{"compound": "NbTiMoO6", "space_group": "P3m1", "method": "rVV10", "computed bandgap energy [eV]": 0.00}
{"compound": "TaNbC2", "space_group": "P3m1", "system": "lattice fixed to that of TaNbN2", "method": "AM05", "computed bandgap energy [eV]": 0.00}
{"compound": "Ba3RhC3N3", "space_group": "P63/m", "system": "P = 4 GPa", "method": "GGA-PBEsol", "computed bandgap energy [eV]": 0.42}
{"compound": "Sr2ZrTiO6", "space_group": "P4/mmm", "system": "lattice fixed to that of Ca2ZrTiO6", "method": "PBEsol+U", "computed bandgap energy [eV]": 2.28}